1. Si(100)-(2×1) with a monolayer of hydrogen (one H on every dimerized Si), reaction Si-H* + Si2H6 → Si-SiH3* + SiH4 (ligand exchange on a hydrogen-ended surface), 1.18 nm² supercell: RPBE//r2SCAN+rVV10 (remark: not checked against measurements) E_a (from the adsorbed state) 2.00 eV, energy of the activated complex with the isolated reactants taken as zero 2.39 eV, activation barrier for the reverse reaction, starting from the adsorbed products 2.31 eV, overall kinetic barrier (largest E_later − E_earlier over all pairs of states, counting desorption) 2.39 eV
2. a-SiO2 surface, OH coverage 4.1 nm⁻², reaction O-H* + (O)2GaEt* → (O)3Ga* + C2H6 (later ligand exchange; following O-H* + GaEt3 → O-GaEt2* + C2H6 and then O-H* + O-GaEt2* → (O)2GaEt* + C2H6; the grafted Ga is bonded to two O of the surface), 1.45 nm² surface cell: rev-vdW-DF2//r2SCAN+rVV10 (remark: r2SCAN+rVV10 missed its lab check on barriers; may be largely strain; one patch of a glass that a learned potential made) barrier height 1.86 eV, E_a,rev (from adsorbed products) 1.13 eV